Computed values

At the r2SCAN level, ordered TiSi0.625Ge0.375 in P2/m (biaxially strained by +1.5% in the (001) plane) shows a N(E) within ~0.4 eV of E_F of 0.520 states/eV per atom.